We ran r²SCAN+rVV10 on Cu2CdSnTe3S in Cm and found that its V/N is 27 A^3/atom.